First-principles data

crystal	space group	system	method	result	measured
GeTiO4	Pmmm	at the lattice parameters of GeSiO4	CAM-B3LYP	calculated E_g^dir 6.754 eV	-
zinc-blende ZnSe	F-43m	+2% biaxial strain in the (110) plane	DFT (LDA)	calculated E_g^dir 1.038 eV	unstrained ZnSe (zincblende, F-43m): band gap = 2.7 eV (298 K)
V2W	P-3m1	-	TM	mean atomic volume 14 Å³ per atom	-
BaScSb	P4/nmm	-	DFT (PBEsol)	bulk modulus B_0 25 GPa	-
TaNb2Si6	C222	-	HISS	D(E) averaged from about 0.2 eV below to about 0.2 eV above E_F 0.278 states/eV per atom	-
TiCo2Al2	I4/mmm	under 6 GPa	DFT (PBEsol)	min. optical phonon freq. at Γ (imag. as negative) 172.2 1/cm	-
LiYSe2	P-3m1	-	BLYP	E_form -1.9 eV atom⁻¹	-
YNbAl4	F-43m	-	DFT (r2SCAN)	E_form -0.4 eV atom⁻¹	-
wurtzite aluminium phosphide	P63mc	under 2 GPa	PBEsol on HSE06 bands + spin-orbit coupling	orientation-averaged electron mobility at room temperature 344.6 cm2/V·s; electron mobility in the ab plane at room temperature 448.3 cm2/V·s; c-axis component of the electron mobility tensor at room temperature 137.0 cm2/V·s; hole mobility μ_h at room temperature (averaged over directions) 110.4 cm2/V·s; hole mobility within the (001) plane at room temperature 122.7 cm2/V·s; mobility of holes in the c direction at room temperature 85.74 cm2/V·s	AlP (sphalerite) at ambient pressure: electron mobility = 80 cm²/(V s) (298 K)
Cd4Mg3Se2Te5	R3m	-	DFT (PBEsol)	electron effective mass m* 0.11 m0	-
YLu2F3Br6	C2/m	-	r2SCAN+D3(BJ)	avg. distance from Lu to its 2 NNs 2.117 Å	-
Si3Ge	C2/m	-	hybrid DFT (HSE06)	min. optical phonon freq. at Γ (imag. as negative) 91.62 1/cm	-
MoRh6Al	P4/mmm	-	DFT (PBEsol)	bulk modulus B_0 274 GPa	-
Ca4AlCo3O10	Cm	-	DFT (r2SCAN)	avg. distance from Al to its 4 NNs 1.772 Å; avg. distance from Co to its 4 NNs 1.883 Å	-
RuAgZn2	P4/mmm	-	hybrid DFT (HSE06)	calculated VBM–CBM gap 0.0 eV	-
Ba2LaTaO6	C2/m	-1% biaxial strain in the (001) plane	r2SCAN+D3(BJ)	min. optical phonon freq. at Γ (imag. as negative) 76.00 1/cm; average high-frequency dielectric constant 4.331; orientationally averaged refractive index in the long-wavelength limit 2.081	-